Formula, System, Theory, Remark, Result
"MeOH adsorbed on AlN(10-10), with one F on each top Al and one H on each top N", "coverage 1.08 per nm², intact", ωB97M-V//r2SCAN+rVV10, not checked against measurements, ΔE_ads (negative means binding) -0.78 eV
SiH2Cl2 adsorbed on Co/Si-terminated CoSi(100) precovered with 3.2 Me-amd per nm², "1.56 nm² cell, Me-amd: N,N'-dimethylacetamidinate", rev-vdW-DF2, this method missed its lab check on clean surfaces; it may split as it lands; the layer has a lower arrangement that the search missed, binding energy to the surface (negative if bound) -0.44 eV
"O3/α-Al2O3(0001), hydroxylated (terminal OH: 5.1 nm⁻², bridging OH: 5.1 nm⁻²)", "coverage 0.73 per nm², intact", ωB97M-V//r2SCAN+rVV10, not checked against measurements; a bond of the surface opens, ΔE_ads (negative means binding) -0.02 eV
EtSH adsorbed on a free monolayer of MoSe2, "coverage 0.66 per nm², intact", r2SCAN+rVV10, not checked against measurements, ΔE_ads (negative means binding) -0.34 eV
AlH3(N(CH3)3) adsorbed on Al/Co-terminated CoAl(110) precovered with 14.3 Al per nm², 0.91 nm² cell, RPBE//rev-vdW-DF2, the same calculation in rev-vdW-DF2 missed its lab check on clean surfaces, binding energy to the surface (negative if bound) -0.99 eV
SiH2I2 adsorbed on a silicon-terminated C54 TiSi2(111) surface already carrying 10.3 CH3 per square nanometer, 1.36 nm² cell, r2SCAN+rVV10//rev-vdW-DF2, the same calculation in rev-vdW-DF2 missed its lab check on clean surfaces; the surface itself rearranges; the layer rearranges into a lower form than its reference; the layer has a lower arrangement that the search missed; may include a further rebuilding of the surface, binding energy to the surface (negative if bound) -0.46 eV
CH3CH2I adsorbed on Mo(110) precovered with 2.3 (EtCp) per nm², 1.75 nm² cell, r2SCAN+rVV10//rev-vdW-DF2, the same calculation in rev-vdW-DF2 missed its lab check on clean surfaces, binding energy to the surface (negative if bound) -0.90 eV
Ta(NtBu)(NEt2)3 adsorbed on bare hexagonal La2O3(0001), "coverage 0.62 per nm², intact", ωB97M-V//r2SCAN+rVV10, not checked against measurements, ΔE_ads (negative means binding) -1.99 eV
"Hf(NMe2)4 adsorbed on bare tetragonal SrTiO3(001), TiO2-ended", "coverage 0.83 per nm², intact", rev-vdW-DF2//r2SCAN+rVV10, "not checked against measurements; partly dissociated, with a bond stretched by over 18%; the real surface's reconstruction is left out; at best metastable, as a reacted form is lower in r2SCAN+rVV10; a bond of the surface opens", ΔE_ads (negative means binding) -3.70 eV
HF* on Ir(100), -, RPBE//rev-vdW-DF2, the same calculation in rev-vdW-DF2 missed its lab check, binding energy to the surface (negative if bound) -0.04 eV
O3 on Ru(0001) with 3.1 Me-amd nm⁻² preadsorbed, "1.59 nm² cell, Me-amd: N,N'-dimethylacetamidinate", optB88-vdW//rev-vdW-DF2, "the same calculation in rev-vdW-DF2 missed its lab check on clean surfaces; includes a transfer of charge that depends on the cell, and is probably overstated; an adsorbed state may be short-lived; only a state on top of the layer, and a chemisorbed one may have been missed; it may split as it lands", binding energy to the surface (negative if bound) -1.85 eV
atomic Cl adsorbed on Si-terminated CoSi2(111) precovered with 4.0 (Cp) per nm², 1.49 nm² cell, r2SCAN+rVV10//rev-vdW-DF2, the same calculation in rev-vdW-DF2 missed its lab check on clean surfaces; the surface itself rearranges; the layer rearranges into a lower form than its reference, binding energy to the surface (negative if bound) -3.47 eV
CF4 adsorbed on the clean β-Si3N4(0001) surface, "coverage 0.67 per nm², intact", RPBE-D3//r2SCAN+rVV10, "not checked against measurements; the surface is metastable, as it has a lower form; at best metastable, as a reacted form is lower in r2SCAN+rVV10", ΔE_ads (negative means binding) -0.06 eV
Si2H6 adsorbed on an α-cristobalite SiO2(101) slab carrying 4.9 F per nm², "coverage 0.61 per nm², intact", rev-vdW-DF2//r2SCAN+rVV10, not checked against measurements, ΔE_ads (negative means binding) -0.28 eV
"CH3Br/HfSi(210) (Si termination, lattice parameters b < c < a)", -, r2SCAN+rVV10//rev-vdW-DF2, the same calculation in rev-vdW-DF2 missed its lab check, "binding energy to the surface (negative if bound) -0.93 eV; formation energy referenced to gas-phase CH4, HBr and H2 -0.08 eV"
F2 adsorbed on bare bixbyite In2O3(111), "coverage 0.56 per nm², intact", rev-vdW-DF2//r2SCAN+rVV10, "not checked against measurements; at best metastable, as a reacted form is lower in r2SCAN+rVV10", ΔE_ads (negative means binding) -0.38 eV
MoF5 adsorbate on the Si termination of Mo3Si(110) with an existing N(CH3)2 adlayer (3.0 N(CH3)2 nm⁻²), 1.35 nm² cell, rev-vdW-DF2, "this method missed its lab check on clean surfaces; the layer rearranges into a higher form than its reference, and a lower one may exist", binding energy to the surface (negative if bound) -2.53 eV
acetone adsorbed on bare monoclinic ZrO2(-111), "coverage 0.75 per nm², intact", ωB97M-V//r2SCAN+rVV10, a bond of the surface opens, ΔE_ads (negative means binding) -1.69 eV
Ni(CO)4 on Ni/Si-terminated NiSi(111) with 4.3 preadsorbed I atoms/nm², 1.16 nm² cell, rev-vdW-DF2, this method missed its lab check on clean surfaces, binding energy to the surface (negative if bound) -0.36 eV
AlH(CH3)2 adsorbed on Al-terminated RuAl(100) precovered with 1.9 tmm per nm², "1.07 nm² cell, tmm: trimethylenemethane", optB88-vdW//rev-vdW-DF2, the same calculation in rev-vdW-DF2 missed its lab check on clean surfaces, binding energy to the surface (negative if bound) -2.01 eV; ΔΔE_ads vs. clean surface (positive = weaker binding) -0.03 eV
AlHF2* on Pt(111), -, rev-vdW-DF2, this method missed its lab check, "binding energy to the surface (negative if bound) -0.90 eV; formation energy relative to Al(s), HF(g) and H2(g) -3.11 eV"
SiH3Cl on Si-terminated tetragonal WSi2(112) with 6.4 preadsorbed Br atoms per nm², 1.24 nm² cell, RPBE//rev-vdW-DF2, the same calculation in rev-vdW-DF2 missed its lab check on clean surfaces; the surface itself rearranges; the layer has a lower arrangement that the search missed, binding energy to the surface (negative if bound) 0.31 eV; ΔΔE_ads vs. clean surface (positive = weaker binding) 0.16 eV
"SiH2Cl2 adsorbed on GaAs(100)-(2×2), ending in As dimers with one H each", "coverage 0.78 per nm², intact", HSE06-D3//r2SCAN+rVV10, not checked against measurements, ΔE_ads (negative means binding) -0.58 eV
S on the clean (-111) surface of monoclinic HfO2, coverage 0.76 per nm², r2SCAN+rVV10, not checked against measurements, ΔE_ads (negative means binding) -2.68 eV
AlH3(N(CH3)3) adsorbed on Al/Ni-terminated NiAl(110) precovered with 1.2 iPr-dad per nm², "1.64 nm² cell, iPr-dad: 1,4-diisopropyl-1,4-diazabutadiene", RPBE//rev-vdW-DF2, the same calculation in rev-vdW-DF2 missed its lab check on clean surfaces, binding energy to the surface (negative if bound) -0.12 eV
Al(C2H5)3 adsorbate on the Al termination of Al3Ti(110) with an existing C2H5 adlayer (5.0 C2H5 nm⁻²), 1.4 nm² cell, r2SCAN+rVV10//rev-vdW-DF2, the same calculation in rev-vdW-DF2 missed its lab check on clean surfaces; it may split as it lands, binding energy to the surface (negative if bound) -0.59 eV
"Zr(NMe2)4 adsorbed on hydroxylated wurtzite ZnO(0001), with 5.6 bridging OH per nm²", "coverage 0.92 per nm², intact", r2SCAN+rVV10, not checked against measurements; the slab has an unscreened polarization field; a bond of the surface opens, ΔE_ads (negative means binding) -3.35 eV
"SiCl4/RhSi(011) (MnP-type, b < a < c setting, Si-terminated) with 20.2 Rh/nm² preadsorbed", 1.58 nm² cell, r2SCAN+rVV10//rev-vdW-DF2, the same calculation in rev-vdW-DF2 missed its lab check on clean surfaces, binding energy to the surface (negative if bound) -1.08 eV
GaN(0001) with three Cl for every four top Ga atoms and adsorbed BCl3, "coverage 0.95 per nm², intact", RPBE-D3//r2SCAN+rVV10, "not checked against measurements; distant slab atoms move, so it may depend on the cell's size; the slab has an unscreened polarization field", ΔE_ads (negative means binding) -0.26 eV
"CoCp(CO)2 adsorbed on fluorinated rutile TiO2(110), with 5.2 terminal F and 5.2 bridging F per nm²", "coverage 0.87 per nm², intact", r2SCAN+rVV10, "not checked against measurements; the gap nearly closes, so it's sensitive to the cell and method; depends on the slab's thickness; the surface is metastable, as it has a lower form", ΔE_ads (negative means binding) -1.17 eV
NH2 adsorbed on the clean Cu(110) surface, "coverage 0.93 per nm², intact", rev-vdW-DF2, the same calculation in r2SCAN+rVV10 missed its lab check, ΔE_ads (negative means binding) -3.06 eV
CH4 adsorbed on Al/Cu-terminated η2-CuAl(001) (axes b < c < a), -, RPBE//rev-vdW-DF2, the same calculation in rev-vdW-DF2 missed its lab check, binding energy to the surface (negative if bound) 0.05 eV